Calculated properties

Formula & Space group & System & Method & Result \\
\hline
AuSbTe$_{2}$ & Amm2 & - & DFT (r2SCAN) & lattice constant a 4.198 Å; lattice constant b 5.920 Å; lattice constant c 8.711 Å; density 8.806 g/cm³; mean distance to the nearest neighbour 2.849 Å \\
W$_{3}$MoSi$_{8}$ & Cmmm & +2.4% (010) biaxial strain & PET-MAD-S 1.6 (machine-learned potential) & volume 13.9 Å³/atom \\
Sc3Ga2Al3P8 & Cmm2 & -1.6% biaxial strain in the (001) plane & DFT-PBEsol & computed smallest direct gap 0.662 eV \\
HgMgSeTe & Pmn2$_{1}$ & - & DFT-PBEsol & energy of formation -0.62 eV/atom \\
Ba2Cd2AsSbF2 & P4mm & - & DFT-PBEsol & volume 23.8 Å³/atom \\
Na$_{2}$PbSiSe$_{4}$ & I$\bar{4}$2m & - & DFT-PBEsol & long-wavelength refractive index (mean over directions) 2.530 \\
RhNiCu$_{3}$Al$_{5}$ & P4mm & -1% (100) biaxial strain & DFT-PBEsol & volume 12.6 Å³/atom \\
CsCl-type AgLa & Pm-3m & - & PET-MAD-S 1.6 (machine-learned potential) & energy of formation -0.26 eV/atom \\